Calculated properties

Within r²SCAN+rVV10, a surface Ta atom (bonded to H and 10 Ta, and to P of the adsorbate; 0.1 Å above the adsorbate-free surface's top heavy atom; Ta-Ta 2.86 to 3.31 Å, Ta-adsorbate P 2.61 Å) beside reacted PH3 (split into P (on Ta) and 3 × H (on Ta)) on bare Ta(110) surface (θ = 0.81 nm⁻²) (remark: other products may be lower) is found to have a bond length Ta-H of 2.06 Å.